Simulation summary

Within ωB97M-V//r²SCAN+rVV10, the reaction [CH3S]* + HfCl4 → Cl* + [CH3S]HfCl3 at a full inhibitor layer of methanethiol (bound by MeSH + OH* → CH3S* + H2O; 3.3 per nm²) on a-HfO2 slab with 6.7 surface OH per nm² (simulation cell cross-section 1.19 nm²) (remark: not checked against measurements; one patch of a glass that a learned potential made) is found to have an E(separated products) − E(separated reactants) of 0.04 eV.